clean germanium (001) surface with a 2×1 reconstruction, reaction NH3(g) → NH2* + H* (dissociative adsorption) at neighbouring atoms of two dimers in one row (bare Ge and bare Ge), 2.56 nm² slab cell | transition-state theory on r²SCAN+rVV10 (remark: this method missed its lab check on barriers) | log10 r (r in s⁻¹ per free site), from the gas phase at 1 Torr and 300 °C: 1.9 | log10 r (r in s⁻¹ per free site), from the gas phase at 1 Torr and 400 °C: 1.9 | log10 r (r in s⁻¹ per free site), from the gas phase at 1 Torr and 500 °C: 1.9 | log10 of the rate coefficient in s⁻¹ for crossing the barrier out of the adsorbed state at 300 °C: 2.4 | log10 of the rate coefficient in s⁻¹ for crossing the barrier out of the adsorbed state at 400 °C: 3.8 | log10 of the rate coefficient in s⁻¹ for crossing the barrier out of the adsorbed state at 500 °C: 4.9
Si(100) 2×1 with both atoms of every dimer bearing one Cl, etch step Cl2(g) → Cl (near the surface, with no covalent bond to it) + Cl (on a further Si), with none of the surface's bonds parted (the first reaction of Cl2 near the Si-Ge back bond of (*Ge)SiCl3; once the site has reacted with 2 Cl2; Ge in place of two of the site's Si neighbours), lateral cell area of 1.18 nm² | transition-state theory on HSE06-D3(BJ)//r²SCAN+rVV10 (remark: r2SCAN+rVV10 missed its lab check on barriers; a higher saddle may lie on the way; another bond may react more easily; includes the strain of a crowded layer) | log10 r (r in s⁻¹ per free site) from the gas phase at 1 Torr, 25 °C: -20.7 | log10 r (r in s⁻¹ per free site) from the gas phase at 1 Torr, 250 °C: -10.8 | log10 r (r in s⁻¹ per free site) from the gas phase at 1 Torr, 600 °C: -5.3 | log10 of the unimolecular rate constant in s⁻¹ at 25 °C, adsorbed state to transition state: -14.5 | log10 of the unimolecular rate constant in s⁻¹ at 250 °C, adsorbed state to transition state: -3.4
(0001) face of beta-Si3N4 carrying 6.0 NH2 and 6.0 NH groups per square nanometer, etch step (*N)2(*NH)SnF + H2O(g) → (*N)2SnF(OH)···*NH2 (H2O adding across the Sn-N back bond (to *NH); Sn in place of the reacting Si atom), periodic slab with a lateral area of 1.50 nm² | transition-state theory on RPBE//r²SCAN+rVV10 (remark: r2SCAN+rVV10 missed its lab check on barriers) | log₁₀ of the barrier-crossing rate (s⁻¹ per free site) from the gas phase at 25 °C and 1 Torr: -12.2 | log₁₀ of the barrier-crossing rate (s⁻¹ per free site) from the gas phase at 250 °C and 1 Torr: -6.3 | log₁₀ of the barrier-crossing rate (s⁻¹ per free site) from the gas phase at 600 °C and 1 Torr: -3.1
Si0.5Ge0.5(100)(2×1) with one Cl per dimer atom, etch step (*Si)2(*SiCl)GeCl + Cl2(g) → (*Si)2GeCl2 + *SiCl2 (Cl2 breaking the Ge-Si dimer bond), one Ge at the site coordinated before the step to Cl at 2.16 Å and Si at 2.40, 2.41 and 2.46 Å, 1.22 nm² simulation cell | transition-state theory on HSE06-D3(BJ)//r²SCAN+rVV10 (remark: r2SCAN+rVV10 missed its lab check on barriers; a lower path may exist; one random arrangement of the alloy) | log10 r (r in s⁻¹ per free site) from the gas phase at 1 Torr, 25 °C: -22.1 | log10 r (r in s⁻¹ per free site) from the gas phase at 1 Torr, 250 °C: -11.7 | log10 r (r in s⁻¹ per free site) from the gas phase at 1 Torr, 600 °C: -6.1 | log10 of the unimolecular rate constant in s⁻¹ at 25 °C, adsorbed state to transition state: -15.4 | log10 of the unimolecular rate constant in s⁻¹ at 250 °C, adsorbed state to transition state: -3.9
α-cristobalite SiO2(101) with 4.9 single silanols per nm², reaction O-TaCl4* + Si2H6 → O-TaHCl3* + SiH2(SiH3)Cl (ligand swap with a co-reactant; following O-H* + TaCl5 → O-TaCl4* + HCl; the grafted Ta is bonded to one O and one OH of the surface), 1.63 nm² cell | transition-state theory on RPBE//r²SCAN+rVV10 (remark: not checked against measurements) | log10 r (r in s⁻¹ per free site), from the gas phase at 1 Torr and 100 °C: -12.7 | log10 r (r in s⁻¹ per free site), from the gas phase at 1 Torr and 200 °C: -9.7 | log10 r (r in s⁻¹ per free site), from the gas phase at 1 Torr and 300 °C: -7.6 | log10 r (r in s⁻¹ per free site), from the gas phase at 1 Torr and 400 °C: -6.2
amorphous HfO2 with 6.7 F per nm², ligand transfer F* + SOCl2 → Cl* + SOFCl, which hands Cl to a top Hf atom (originally bonded to 5 F and 1 O), 1.19 nm² cell | transition-state theory on HSE06-D3(BJ)//r²SCAN+rVV10 (remark: r2SCAN+rVV10 missed its lab check on barriers; a higher saddle may lie on the way; a lower path may exist; one patch of a glass that a learned potential made; the barrier may be largely the molecule's release from another site; the surface is metastable, as it has a lower form) | log10 r (r in s⁻¹ per free site) from the gas phase at 1 Torr, 150 °C: -6.2 | log10 r (r in s⁻¹ per free site) from the gas phase at 1 Torr, 250 °C: -4.9 | log10 r (r in s⁻¹ per free site) from the gas phase at 1 Torr, 350 °C: -3.9 | log10 of the unimolecular rate constant in s⁻¹ at 150 °C, adsorbed state to transition state: -6.1 | log10 of the unimolecular rate constant in s⁻¹ at 250 °C, adsorbed state to transition state: -2.5 | log10 of the unimolecular rate constant in s⁻¹ at 350 °C, adsorbed state to transition state: 0.0
fluorinated wurtzite ZnO(10-10) with 11.9 F/nm², ligand transfer F* + CCl4 → Cl* + CFCl3, which hands Cl to a top Zn atom (originally bonded to 4 F and 1 O), lateral cell area of 1.34 nm² | transition-state theory on RPBE//r²SCAN+rVV10 (remark: r2SCAN+rVV10 missed its lab check on barriers; a higher saddle may lie on the way; the surface is metastable, as it has a lower form) | log10 r (r in s⁻¹ per free site) from the gas phase at 1 Torr, 150 °C: -17.4 | log10 r (r in s⁻¹ per free site) from the gas phase at 1 Torr, 250 °C: -13.7 | log10 r (r in s⁻¹ per free site) from the gas phase at 1 Torr, 350 °C: -11.1
clean Si0.75Ge0.25(001)-(2×1), reaction AsH3(g) → AsH2* + H* (dissociative adsorption) at the two atoms of one dimer (bare Si and bare Si), 2.41 nm² slab cell | transition-state theory on RPBE//r²SCAN+rVV10 (remark: r2SCAN+rVV10 missed its lab check on barriers; one random arrangement of the alloy) | log10 r (r in s⁻¹ per free site), from the gas phase at 1 Torr and 400 °C: 0.8 | log10 r (r in s⁻¹ per free site), from the gas phase at 1 Torr and 600 °C: 1.2 | log10 r (r in s⁻¹ per free site), from the gas phase at 1 Torr and 800 °C: 1.5 | log10 r (r in s⁻¹ per free site), from the gas phase at 1 Torr and 1000 °C: 1.8 | log10 of the rate coefficient in s⁻¹ for crossing the barrier out of the adsorbed state at 400 °C: 8.8 | log10 of the rate coefficient in s⁻¹ for crossing the barrier out of the adsorbed state at 600 °C: 9.6
clean Si(001)-(2×1) with a single subsurface P dopant atom just under the site, reaction PH3(g) → PH2* + H* (dissociative adsorption) at the two atoms of one dimer (bare Si and bare Si), 2.36 nm² slab cell | transition-state theory on RPBE//r²SCAN+rVV10 (remark: r2SCAN+rVV10 missed its lab check on barriers) | log10 r (r in s⁻¹ per free site), from the gas phase at 1 Torr and 400 °C: 1.6 | log10 r (r in s⁻¹ per free site), from the gas phase at 1 Torr and 600 °C: 1.7 | log10 r (r in s⁻¹ per free site), from the gas phase at 1 Torr and 800 °C: 1.9 | log10 r (r in s⁻¹ per free site), from the gas phase at 1 Torr and 1000 °C: 2.0
otherwise H-passivated 4H-SiC(000-1), reaction CH3Cl(g) → CH3* + Cl* (dissociative adsorption) at two neighbouring top atoms (bare C and bare C), 0.98 nm² slab cell | transition-state theory on HSE06-D3(BJ)//r²SCAN+rVV10 (remark: r2SCAN+rVV10 missed its lab check on barriers; a higher saddle may lie on the way; a spin crossing wasn't calculated) | log10 r (r in s⁻¹ per free site), from the gas phase at 1 Torr and 1100 °C: 0.0 | log10 r (r in s⁻¹ per free site), from the gas phase at 1 Torr and 1350 °C: 0.6 | log10 r (r in s⁻¹ per free site), from the gas phase at 1 Torr and 1600 °C: 1.0
GaN (10-10) surface, otherwise clean, reaction NH3(g) + H* → NH2* + H2(g) (exchange with a surface group; the molecule's H atom bonds to the surface group's H atom, and the rest of the molecule stays on the surface) at a surface Ga atom, 1.32 nm² slab cell | transition-state theory on rev-vdW-DF2//r²SCAN+rVV10 (remark: not checked against measurements) | log10 r (r in s⁻¹ per free site), from the gas phase at 1 Torr and 700 °C: 2.3 | log10 r (r in s⁻¹ per free site), from the gas phase at 1 Torr and 900 °C: 2.6 | log10 r (r in s⁻¹ per free site), from the gas phase at 1 Torr and 1100 °C: 2.8 | log10 of the rate coefficient in s⁻¹ for crossing the barrier out of the adsorbed state at 700 °C: 5.6 | log10 of the rate coefficient in s⁻¹ for crossing the barrier out of the adsorbed state at 900 °C: 7.2 | log10 of the rate coefficient in s⁻¹ for crossing the barrier out of the adsorbed state at 1100 °C: 8.2